Computed values

La2NpO4S in No. 123
functional: r2SCAN+U
bulk modulus K: 105 GPa

ordered WAs2Te1.5Se0.5 in No. 6
functional: r2SCAN+rVV10
volume: 24.9 A^3/atom

Sc2HfN3 in No. 71
functional: r²SCAN
lowest principal plasma energy: 5.66 eV
plasma frequency anisotropy ωp,mid/ωp,max along the principal axes: 0.98
fraction of incident solar radiation absorbed by a flat surface: 37 %
visible light transmittance of a film 10 nm thick: 95 %
localised surface plasmon Q factor (−ε1/ε2) for 633 nm light: 2.71
power reflection coefficient at 633 nm: 71 %

La8Ge10Si8O13 in No. 164
functional: r²SCAN
magnetization M: 0.00 μ_B/atom

IrAlGe in F-43m
functional: r²SCAN
heat of formation: -0.50 eV per atom

Ti4Pd in No. 139
functional: r²SCAN
G-modulus: 43 GPa
Young's modulus E: 116 GPa

aluminum titanate in No. 62, temperature: 300
functional: HSE06
c-axis κl at room temperature obtained by solving the BTE at the HSE06 level: 7.56 W m⁻¹ K⁻¹
experiment: Al2TiO5 (Cmcm): thermal conductivity 2 W/(m K)

HfAsTe in Immm
functional: r²SCAN
bulk modulus K: 85 GPa

CaAlTaO5 in C2/c
functional: r²SCAN
density: 5.41 g cm⁻³
atomization energy per atom: 6.80 eV per atom

ScHf2N3 in No. 139
functional: r²SCAN
bulk modulus K: 261 GPa

MgNiO2 in No. 166
functional: HSE06, on the structure from r2SCAN+U, of the electrons alone, at long wavelengths
n_max − n_min: 0.029
refractive index: 1.943

Ta4As3 in C2/m
functional: r2SCAN+rVV10, from the optical spectrum
intraband plasma frequency: 2.59 eV